Simulation summary

crystal & symmetry & case & method & remark & isotropic ²⁹Si hyperfine parameter A$_{iso}$ [MHz] & ²⁹Si anisotropic hyperfine parameter b (with A∥ = a + 2b) [MHz] \\
\hline
4H-SiC & P6$_{3}$mc & Ti$_\text{Si}$–N$_\text{i}$, 4H polytype, charge +2, spin 1/2, on the quasi-cubic site of Si, about Cs symmetry, nucleus: Si with 4 C at 1.84 to 1.90 Å, 2.69 Å from the atom with the most spin, mean of 2 alike & HSE06 hybrid DFT & the isotropic part lacks core polarization & -57.6 & -14.1 \\
diamond cubic Si & Fd$\bar{3}$m & Au$_\text{Si}$–Te$_\text{Si}$, charge +1, spin 1, about C3v symmetry, nucleus: Si with 4 Si at 2.34 to 2.36 Å, 5.79 Å from the atom with the most spin, mean of 3 alike & DD-PBE0 on HSE06 geometries & the ground state is unsure; the isotropic part lacks core polarization & -5.43 & -1.52 \\
beta-Si3N4 & P63/m & interstitial Rh, charge +2, spin 1/2, about Ci symmetry, nucleus: Si with 4 N at 1.70 to 1.78 Å, 2.81 Å from the atom with the most spin, mean of 2 alike & DD-PBE0 on HSE06 geometries & the isotropic part lacks core polarization & -0.32 & -0.72 \\
low quartz (SiO$_{2}$) & - & Ga$_\text{Si}$–Zr$_\text{Si}$, charge 0, spin 1/2, about C1 symmetry, nucleus: Si with 4 O at 1.60 to 1.62 Å, 3.46 Å from the atom with the most spin & r²SCAN on HSE06 geometries & HSE06, which gave the structure, may spread the hole too far; the isotropic part lacks core polarization & 11.5 & -0.65 \\
Si2N2O & Cmc21 & Al on Si's site next to F on O's site, charge -1, spin 1/2, about C1 symmetry, nucleus: Si with 3 N at 1.75 to 1.78 Å and 1 F at 1.93 Å, with the most spin & PBEsol on HSE06 geometries & this charge is never the stable one; the isotropic part lacks core polarization & -640 & -37.2 \\
HfSiO$_{4}$ & I4$_{1}$/amd & B$_\text{Si}$–Si$_\text{Hf}$, charge -2, spin 1/2, about Cs symmetry, nucleus: Si with 3 O at 1.75 to 1.80 Å, part of the defect and with the most spin & PBEsol on HSE06 geometries & the isotropic part lacks core polarization & -2378 & -44.4 \\